According to r²SCAN+rVV10, an Im-3m Mo(110)/P-31m BaSb<sub>2</sub>O<sub>6</sub>(10-11) stack (remark: this method failed a lab check: work of separation) has a work of separation of 2.64 J/m².

According to r²SCAN+rVV10, a P2<sub>1</sub>3 PdGa(100)/P6<sub>3</sub>/m Nb<sub>3</sub>Se<sub>4</sub>(10-10) stack has a work of separation of 1.38 J/m², a shortest distance across of 2.63 Å and a contact potential of 0.855 eV.

According to r²SCAN+rVV10 with HSE06 band edges, a P4<sub>2</sub>/mnm TiO<sub>2</sub>(100)/Ia-3 Gd<sub>2</sub>O<sub>3</sub>(110) heterostructure (remark: 4f levels left out) has a valence offset (film less substrate) of 0.114 eV and a conduction offset (film less substrate) of -1.90 eV.

According to r²SCAN+rVV10 with HSE06 band edges, WSe<sub>2</sub>/PtS<sub>2</sub> bilayer has an electron barrier from the lower sheet into the upper of 0.727 eV.

At the r²SCAN+rVV10 level, a Pm-3m YPt<sub>3</sub>(111)/Cmcm Zr<sub>3</sub>AlN(001) stack shows a work of separation of 3.82 J/m², a shortest distance across of 2.43 Å and a contact potential of 0.449 eV.

At the r²SCAN+rVV10 level, a Pmn2<sub>1</sub> Cu<sub>2</sub>MgSiSe<sub>4</sub>(010)/I-42d CuInS<sub>2</sub>(101) stack shows a work of separation of 0.493 J/m², a shortest distance across of 2.27 Å and an interface dipole of -0.463 eV.

At the r²SCAN+rVV10 with HSE06 band edges level, Mo<sub>0.25</sub>W<sub>0.75</sub>Te<sub>2</sub>/PtS<sub>2</sub> bilayer (remark: this method failed a lab check: barrier for holes) shows a hole barrier from the lower sheet into the upper of -1.95 eV.

At the HSE06 + spin-orbit coupling level, GaAs<sub>0.4375</sub>P<sub>0.5625</sub>/AlAs grown on AlAs(001) shows an electron barrier from the first layer into the second of -0.124 eV, a hole barrier from the first layer into the second of 0.445 eV, a calculated first layer's gap of 1.67 eV and a calculated second layer's gap of 1.99 eV.